| Crystal | Space group | Functional | Remark | Heat of formation [eV/atom] |
|---|---|---|---|---|
| WSnSe3Te | P3m1 | HSE06 hybrid DFT | doubtful: it includes the strain energy of another functional's geometry | -0.15 |
| MnRbSe2 | I-4m2 | AM05 | - | -0.59 |
| AgSr2 | Pnnm | DFT (PBEsol) | - | -0.12 |
| BeCuGaTe3 | Cm | r2SCAN+SOC | - | -0.36 |